Computed values

CsRbMnF5 (Pmmm) by r²SCAN+U => net magnetization 0.00 μB per atom
Th3PuN6 (P-1) by r²SCAN => net magnetization 0.00 μB per atom
ScZr3Pd4 (I4/mmm) by r²SCAN => net magnetization 0.00 μB per atom
K3SrAc2O6 (C2/m) by r²SCAN => net magnetization 0.08 μB per atom
Tl4Pa3NpO12 (Im-3m) by r²SCAN => net magnetization 0.00 μB per atom
GdAt2Cl (C2/m) by r²SCAN+rVV10 => net magnetization 0.00 μB per atom
Ba3Pu2O7 (C2/m) by r²SCAN+U => net magnetization 0.00 μB per atom
Ti4Nb3Pd (Pmmm) by r²SCAN => net magnetization 0.00 μB per atom